[r2SCAN+rVV10] a 5-layer stack of BN in Ab Bc Cb Ac Cb stacking, sites lettered from the bottom, anions in capitals: lattice const. (fixed to the 1L value) = 2.498 Å
[rev-vdW-DF2] MoSe2 (5 layers, AbA BcB CaC AbA BcB stacking order), sites lettered from the bottom, anions in capitals (remark: not checked against measurements): lattice const. (fixed to the 1L value) = 3.294 Å, interlayer binding energy per van der Waals gap = 22.61 meV/Å^2, ΔV (top vacuum − bottom vacuum) = -218.7 mV, vertical electric polarisation P_2D (upwards taken as positive) = -1.936 pC/m
[optB86b-vdW] 5-layer stack of MoS2 in AbA CaC BcB CaC AcA stacking, sites lettered from the bottom, anions in capitals (remark: not checked against measurements): lattice const. (fixed to the 1L value) = 3.161 Å, interlayer binding energy per van der Waals gap = 25.26 meV/Å^2, ΔV (top vacuum − bottom vacuum) = 59.4 mV, vertical electric polarisation P_2D (upwards taken as positive) = 0.526 pC/m
[DFT (LDA)] parallel-stacked bilayer WS2 along the AbA BcB → AbA CaC sliding path, sites lettered from the bottom, anions in capitals (remark: not checked against measurements): lattice const. (fixed to the 1L value) = 3.131 Å, change in the electrostatic potential step (top vacuum minus bottom vacuum) = 159.8 mV, 2D ferroelectric polarization (half the magnitude of the out-of-plane dipole change per area on switching) = 0.707 pC/m, energy barrier to lateral sliding of the layers = 17.58 meV per unit cell, interlayer sliding barrier per unit area = 2.070 meV/Å^2, maximum shear stress along the interlayer sliding path = 587 MPa
[optB86b-vdW] a 5-layer stack of WSe2 in AbA BcB CaC AcA BaB stacking, sites lettered from the bottom, anions in capitals (remark: not checked against measurements): lattice const. (fixed to the 1L value) = 3.297 Å, interlayer binding energy per van der Waals gap = 24.99 meV/Å^2, ΔV (top vacuum − bottom vacuum) = -50.9 mV, vertical electric polarisation P_2D (upwards taken as positive) = -0.451 pC/m
[optB86b-vdW] bilayer α-In2Se3 (tetrahedral sides facing away from each other) sliding from AbBcA BaCcB to AbBcA CbAaC stacking, under a vertical pressure of 8 GPa, sites lettered from the bottom, anions in capitals (remark: not checked against measurements; a layer's own planes slip at some shifts, so it may keep its form only by symmetry; the stacking is a saddle in r2SCAN+rVV10 once the layers' own planes may shear): lattice const. (fixed to the 1L value) = 4.047 Å
[optB86b-vdW] stack of MoS2, MoS2 and WS2 (bottom to top) in AbA BcB CbC stacking, sites lettered from the bottom, anions in capitals, strained to a common lattice (remark: not checked against measurements): lattice constant = 3.164 Å, interlayer binding energy per van der Waals gap = 25.27 meV/Å^2, ΔV (top vacuum − bottom vacuum) = -25.4 mV, vertical electric polarisation P_2D (upwards taken as positive) = -0.225 pC/m